crystal	space group	functional	remark	result	lab value
LiAlB₁₄	Imma	DFT (r2SCAN)	-	first-order pressure coefficient of the electronic gap -2.4 meV/GPa; theoretical volume deformation potential of the band gap a_V 0.49 eV; theoretical a_V (lowest direct gap) -0.47 eV; bulk modulus −V(∂P/∂V) 199 GPa	-
Sr₂Mn₂O₄Te	Pnma	DFT (r2SCAN)	-	first-order pressure coefficient of the electronic gap -3.7 meV/GPa; theoretical volume deformation potential of the band gap a_V 0.26 eV; theoretical a_V (lowest direct gap) 0.26 eV; logarithmic volume derivative of the magnetic moment 0.19; bulk modulus −V(∂P/∂V) 71.9 GPa	-
SrCo4In2Ge4	I-42m	DFT (r2SCAN)	-	first-order pressure coefficient of the electronic gap 8.1 meV/GPa; theoretical volume deformation potential of the band gap a_V -0.97 eV; theoretical a_V (lowest direct gap) -0.73 eV; bulk modulus −V(∂P/∂V) 119 GPa	-
RbThSe₂F	P2₁/m	r2SCAN+rVV10	-	first-order pressure coefficient of the electronic gap -52.2 meV/GPa; theoretical volume deformation potential of the band gap a_V 1.26 eV; theoretical a_V (lowest direct gap) 0.89 eV; bulk modulus −V(∂P/∂V) 24.2 GPa	-
Ba3Sr3Sb4As2	P-62m	r2SCAN+rVV10	-	first-order pressure coefficient of the electronic gap -4.3 meV/GPa; theoretical volume deformation potential of the band gap a_V 0.15 eV; theoretical a_V (lowest direct gap) 0.50 eV; bulk modulus −V(∂P/∂V) 36.0 GPa	-
olivine-type NaTmGeO₄	-	DFT (r2SCAN)	4f levels left out	first-order pressure coefficient of the electronic gap 34.4 meV/GPa; theoretical volume deformation potential of the band gap a_V -3.54 eV; bulk modulus −V(∂P/∂V) 103 GPa	-
Tb3CuSiS7	P63	DFT (r2SCAN)	4f levels left out	first-order pressure coefficient of the electronic gap -24.0 meV/GPa; theoretical volume deformation potential of the band gap a_V 1.81 eV; theoretical a_V (lowest direct gap) 1.27 eV; bulk modulus −V(∂P/∂V) 75.4 GPa	-
Si(SeO₃)₂	P2₁/c	DFT (r2SCAN)	-	first-order pressure coefficient of the electronic gap -55.9 meV/GPa; theoretical volume deformation potential of the band gap a_V 2.82 eV; theoretical a_V (lowest direct gap) 2.01 eV; bulk modulus −V(∂P/∂V) 50.4 GPa	-
Cs₂Ag₂TiS₄	P4₂/mcm	r2SCAN+rVV10	-	first-order pressure coefficient of the electronic gap -36.9 meV/GPa; theoretical volume deformation potential of the band gap a_V 1.10 eV; theoretical a_V (lowest direct gap) 0.63 eV; bulk modulus −V(∂P/∂V) 29.9 GPa	-
MgSn₅Te₆	C2/m	r2SCAN+rVV10	-	first-order pressure coefficient of the electronic gap -77.1 meV/GPa; theoretical volume deformation potential of the band gap a_V 3.61 eV; theoretical a_V (lowest direct gap) 2.81 eV; bulk modulus −V(∂P/∂V) 46.8 GPa	-
Ta₂NbO₆	P4₂/mnm	DFT (r2SCAN)	-	first-order pressure coefficient of the electronic gap -9.7 meV/GPa; theoretical volume deformation potential of the band gap a_V 2.39 eV; theoretical a_V (lowest direct gap) 1.79 eV; logarithmic volume derivative of the magnetic moment 2.05; bulk modulus −V(∂P/∂V) 248 GPa	-
type-II clathrate Ge	-	DFT (r2SCAN)	-	first-order pressure coefficient of the electronic gap 58.2 meV/GPa; theoretical volume deformation potential of the band gap a_V -3.61 eV; theoretical a_V (lowest direct gap) -3.61 eV; bulk modulus −V(∂P/∂V) 62.1 GPa	Ge (diamond, Fd-3m): pressure slope of the gap 50 meV/GPa (290 K), bulk modulus 77.2 GPa (298 K)
NaNbO₂F₂	P2₁/c	DFT (r2SCAN)	-	first-order pressure coefficient of the electronic gap 62.4 meV/GPa; theoretical volume deformation potential of the band gap a_V -2.83 eV; theoretical a_V (lowest direct gap) -3.44 eV; bulk modulus −V(∂P/∂V) 45.4 GPa	-
CsLi2(NH2)3	Cmcm	r2SCAN+rVV10	-	first-order pressure coefficient of the electronic gap 144 meV/GPa; theoretical volume deformation potential of the band gap a_V -3.37 eV; theoretical a_V (lowest direct gap) -3.37 eV; bulk modulus −V(∂P/∂V) 23.4 GPa	-
BiMg2FeO6	R3	r2SCAN+U	-	first-order pressure coefficient of the electronic gap 16.6 meV/GPa; theoretical volume deformation potential of the band gap a_V -2.66 eV; theoretical a_V (lowest direct gap) -2.66 eV; logarithmic volume derivative of the magnetic moment 0.00; bulk modulus −V(∂P/∂V) 160 GPa	-
CaCuMg₁₄O₁₆	Pmmm	DFT (r2SCAN)	-	first-order pressure coefficient of the electronic gap -4.1 meV/GPa; theoretical volume deformation potential of the band gap a_V 0.66 eV; bulk modulus −V(∂P/∂V) 161 GPa	-